First-principles data

ordered Ga0.5Al0.5Ge2As [R3m] was studied in r2SCAN+rVV10, where its ΔEf equals -0.23 eV atom⁻¹.

TlYO3 [Ibca] was studied in r²SCAN, where its ΔEf equals -2.29 eV atom⁻¹.

Pd2Au3 [C2/m] was studied in r²SCAN, where its ΔEf equals -0.11 eV atom⁻¹.

SrFe2O4 [P2_1] was studied in r²SCAN, where its ΔEf equals -2.16 eV atom⁻¹.

Zn4H2SCl4 [I4_1/amd] was studied in HSE06, where its ΔEf equals -0.85 eV atom⁻¹.

Within r²SCAN, AlCr(BO3)2 [R-3] is found to have a ΔEf of -2.74 eV atom⁻¹.

ScGeSe3 [P-31m] was studied in r2SCAN+rVV10, where its ΔEf equals -1.11 eV atom⁻¹.

Within PBEsol, La5Pd4S [Immm] is found to have a ΔEf of -1.02 eV atom⁻¹.

BaZrTeO6 [P312] was studied in PBE0, where its ΔEf equals -2.42 eV atom⁻¹.

Within r²SCAN, CaHf3C2N2 [R-3m] is found to have a ΔEf of -1.43 eV atom⁻¹.

Ca3CdO4 [I4/mmm] was studied in r²SCAN, where its ΔEf equals -2.74 eV atom⁻¹.

Within r²SCAN, Ti2NbCdB4 [P-6m2] is found to have a ΔEf of -0.76 eV atom⁻¹.

ordered Mg0.5Zn0.5Sc3Ti4N8 [Pmm2] was studied in r²SCAN, where its ΔEf equals -1.85 eV atom⁻¹.

AgHg3Cl3 [P4/mmm] was studied in HSEsol, where its ΔEf equals -0.43 eV atom⁻¹.

Hf2V2O9 [Cmce] was studied in r2SCAN+U, where its ΔEf equals -3.05 eV atom⁻¹.

AcNbO4 [P2_1/c] was studied in r²SCAN, where its ΔEf equals -3.37 eV atom⁻¹.